DFT results

r²SCAN run on BaBe2N2 (barium beryllium nitride) (space group #140), (001) surface plane finished: ionization energy = 1.23 eV